r2SCAN+SOC run on BaCaIrAgN (space group Imma), -0.5% biaxial strain in the (001) plane finished: density of states within about 0.2 eV of the Fermi level = 0.432 states/eV per atom
HSE06 hybrid DFT run on GaPd8 (space group I4/mmm) finished: density of states within about 0.2 eV of the Fermi level = 0.733 states/eV per atom
HSE06 hybrid DFT run on ZnAuPdCa (space group R3m) finished: density of states within about 0.2 eV of the Fermi level = 0.309 states/eV per atom, mean Fermi velocity = 9.637 10⁵ m/s
HISS+SOC run on InRh3CaGe (space group P-6m2) finished: density of states within about 0.2 eV of the Fermi level = 0.412 states/eV per atom
GGA-PBEsol run on Al6AuCa (space group P4/mmm) finished: density of states within about 0.2 eV of the Fermi level = 0.186 states/eV per atom, shear modulus (Hill average) = 41.72 GPa, Young's modulus (Hill average) = 106.1 GPa, elastic constant C11 = 131.8 GPa, elastic constant C12 = 31.12 GPa, elastic constant C13 = 60.41 GPa
mBEEF run on Hf2MnN (space group Cmcm) finished: density of states within about 0.2 eV of the Fermi level = 0.415 states/eV per atom, spin polarisation near the Fermi level = -19.19 %, largest spin moment on one atom = 3.837 μB
HSE06 hybrid DFT run on Co4Mn3Ge (space group I4/mmm), ε_biax = +1.6% in the (100) plane finished: density of states within about 0.2 eV of the Fermi level = 0.429 states/eV per atom, spin polarisation near the Fermi level = -37.03 %, largest spin moment on one atom = 3.925 μB
MS2 run on AgCuSc2 (space group P4/mmm) (remark: doubtful) finished: density of states within about 0.2 eV of the Fermi level = 0.703 states/eV per atom, mean Fermi velocity = 4.011 10⁵ m/s
r2SCAN meta-GGA run on IrNiCu (space group I4mm), at 2.5 GPa finished: density of states within about 0.2 eV of the Fermi level = 1.218 states/eV per atom, mean Fermi velocity = 2.746 10⁵ m/s
r2SCAN meta-GGA run on LiO8 (space group Cm), at a pressure of 3 GPa finished: density of states within about 0.2 eV of the Fermi level = 0.259 states/eV per atom
r2SCAN meta-GGA run on AgRhCa (space group Imma) finished: density of states within about 0.2 eV of the Fermi level = 0.678 states/eV per atom, Drude plasma energy (mean over directions) = 3.757 eV, resistivity times mean free path, ρλ (mean over directions) = 14.84 10⁻¹⁶ Ω m²
r2SCAN+rVV10 run on CoRuSc2 (space group P4/mmm) finished: density of states within about 0.2 eV of the Fermi level = 0.433 states/eV per atom, mean Fermi velocity = 5.727 10⁵ m/s
GGA-PBEsol run on BiAgTe2 (space group R-3m) finished: density of states within about 0.2 eV of the Fermi level = 0.183 states/eV per atom, mean Fermi velocity = 5.782 10⁵ m/s, shear modulus (Hill average) = 20.79 GPa, Young's modulus (Hill average) = 55.82 GPa, elastic constant C11 = 87.45 GPa, elastic constant C12 = 43.07 GPa
optB86b-vdW run on Y3O (space group P6322) finished: density of states within about 0.2 eV of the Fermi level = 1.292 states/eV per atom
GGA-PBEsol run on BiCu3S2Te2 (space group Cmm2) finished: density of states within about 0.2 eV of the Fermi level = 0.477 states/eV per atom
HSE06 hybrid DFT run on Al2CuZr (space group P4/mmm) finished: density of states within about 0.2 eV of the Fermi level = 0.292 states/eV per atom, mean Fermi velocity = 6.964 10⁵ m/s